amorphous Al2O3 with 7.2 OH per nm², reaction O-H* + AlMe2(OiPr) → O-AlMe2* + iPrOH (AlMe2(OiPr) = isopropoxodimethylaluminium) at a full inhibitor layer of (dimethylamino)trimethylsilane (bound by SiMe3(NMe2) + H* → SiC3H9* + C2H7N; 2.7 per nm²), 1.11 nm² cell / r2SCAN+rVV10 (remark: one patch of a glass that a learned potential made; the slab has a lower form) / shorter forming-or-breaking H-O distance at the TS: 1.22 Å / longer active H-O distance in the transition state: 1.26 Å / shorter forming-or-breaking Al-O distance at the TS: 1.81 Å / longer active Al-O distance in the transition state: 1.96 Å